Within PBE+U, Pb₃Ti₂SnO₉ (space group Pm) (ε_biax = +2% in the (001) plane) is found to have a hole effective mass (harmonic mean over directions) of 0.636 m₀.

strontium titanate (space group P4mm) was studied in GLLB-SC (remark: doubtful), where its hole effective mass (harmonic mean over directions) equals 1.355 m₀.

Within WC, c-hafnium oxide (pressure: 3 GPa) is found to have a hole effective mass (harmonic mean over directions) of 0.719 m₀.

ZrTi₃O₈ (space group C222) (biaxially strained by +2.4% in the (010) plane, cell otherwise fixed) was studied in GFN1-xTB (tight binding) (remark: doubtful), where its hole effective mass (harmonic mean over directions) equals 3.478 m₀.